Within B3LYP-D4/C-PCM, HF2⁻(aq) with NH4⁺(aq) cleaving the Si-Si bond of SiH2-Si on an edge of a ten-atom silicon cluster capped with H modelling a (100) surface (associative route in 1 M pre-associated etchant with 3 extra explicit solvent waters) (remark: this method missed its lab check; rough, as its top isn't a saddle; B3LYP-D4 and ωB97M-V disagree, so the saddle may be misplaced) is found to have a rise in G at 25 °C evaluated between the same two points as the ωB97M-V barrier of 133.0 kJ/mol.
An In atom (bonded to 4 O and 1 H; to 5 O without the defect; 1.79 Å from the defect) at an O vacancy holding one H (charge +1; as H on metal; the missing O was bonded to 2 In and 2 Zn; nearest metals Zn at 1.5 Å, In at 2.2 Å, In at 2.3 Å, Zn at 2.3 Å and Zn at 3.4 Å) in a-In–Ga–Zn–O with cation ratio In:Ga:Zn = 3:1:1 was studied in DFT (r2SCAN) (remark: not checked against measurements; a learned potential made the glass; without the cell's charged background, about 0.2 eV higher per unit of positive charge; with the core hole its sign may differ), where its initial-state In 1s core-level binding energy shift relative to the In average in the defect-free film equals 0.33 eV and its In 1s BE shift (initial state only, same atom, defective minus pristine) equals 0.18 eV.
A free-standing 0.68 nm thick (111) film of ScAl (space group Pm-3m) (7 atomic layers, both faces Al-terminated) was studied in PBEsol on rescaled r2SCAN geometries (remark: not checked against measurements), where its per-atom excess energy E_exc vs. bulk (0 K, extra atoms vs. Al metal) equals 0.574 eV atom⁻¹ and its excess energy normalised by nominal surface area (T = 0 K, extra atoms referred to aluminum metal) equals 1.66 J/m².
The etch step F(g) → F (on the site's own Si), with none of the surface's bonds parted (the first reaction of F• near the Si-Si back bond of (*Si)3SiBr) on Si(111):Br with one Br per top Si (surface area of 1.15 nm² per cell) was studied in r2SCAN+rVV10 (remark: this method missed its lab check on barriers; a barrierless path may exist; another bond may react more easily; its electronic state is in doubt; semilocal DFT tends to lower or remove radicals' barriers; the etchant has already bound at the start; the saddle may be that of another motion), where its transition-state energy relative to the initial state of the path equals 0.26 eV and its ETS − E_separated reactants equals -2.27 eV.